## monoclinic FeMnO2 (space group C2/m)
MACE-MPA-0 (machine-learned potential) results
V/N: 11 Å³ per atom

## trigonal HfZrNbN3 (space group P3m1), +3.6% isotropic strain within the (10-10) plane
DFT (PBE) results
V/N: 12 Å³ per atom

## rhombohedral NaAuBr2 (space group R-3m)
PET-OMat-S (machine-learned potential) results
V/N: 26 Å³ per atom

## monoclinic Sr2TiSnO6 (space group C2/m)
SevenNet-0+D3(BJ) (machine-learned potential) results
V/N: 13 Å³ per atom

## rhombohedral SnCdTiTe4 (space group R3m)
rVV10 results
V/N: 31 Å³ per atom

## tetragonal Eu2RhIn6Pb2 (space group P4/mmm)
PBE+U results
V/N: 27 Å³ per atom

## VHfCN (space group R3m), -1% biaxial strain in the (0001) plane
SevenNet-l3i5 (machine-learned potential) results
V/N: 10 Å³ per atom

## hexagonal ReSSe (space group P6_3mc), at a pressure of 4 GPa
rev-vdW-DF2 results
V/N: 17 Å³ per atom